Within harmonic transition-state theory on RPBE//rev-vdW-DF2, CH3CH2OH* → CH3CH2O* + H* on Ru(0001) precovered with 11.8 F/nm² (lateral cell area: 1.02 nm²) is found to have a lg(k_fwd/s⁻¹) at 200 °C of -7.4, a lg(k_fwd/s⁻¹) at 300 °C of -3.8, a lg(k_fwd/s⁻¹) at 400 °C of -1.2, a log10(k_rev/s⁻¹) at 300 °C, per site at unit coverages of 8.0 and a log10 of the reactive sticking coefficient at 300 °C, neglecting site blocking by the layer of -16.7.